Q: What does r2SCAN give for tetragonal Sc4ZrIn5 (P4/mmm, no. 123)?
A: The minimum Sc–In interatomic distance is 3.13 Å and the minimum Zr–In interatomic distance is 3.15 Å.